Simulation summary

PtBaP in #187
functional: r2SCAN+rVV10
ρ: 8.41 g/cm3
ΔE vs. competing phases: 77 meV/atom
atomisation energy per atom: 5.14 eV/atom
density of states at the Fermi level: 0.45 per eV per atom